DFT results

r²SCAN+rVV10 run on clean (110) surface of tungsten, reaction HfI4 → HfI3* + I* at a full inhibitor layer of trimethoxy(propyl)silane (bound by Si(nPr)(OMe)3 → SiC5H13O2* + CH2O* + ½ H2; 2.0 per nm²), less one molecule per cell,, 1.48 nm² cell (remark: the reference layer relaxed to a lower form) finished: Hf–I distance between the reacting atoms in the transition state = 4.39 Å, Hf–W distance between the reacting atoms in the transition state = 2.71 Å, I–W distance between the reacting atoms in the transition state = 2.78 Å